Computed values

V-substituted InGaZnO4 (R3m, 11.1% of the Ga sublattice, 1.4×10²¹ cm⁻³), crystalline, separate Ga and Zn layers, periodic dopants (q = 0, site sym. m), undoped r2SCAN cell, w/o SOC / DFT (r2SCAN) (remark: not checked against measurements; another form is close in energy, and other methods may prefer it) / proportion of the CBM wavefunction residing on V: 1.2 % / minority-minus-majority spin splitting of the conduction band minimum (CBM): 0.015 eV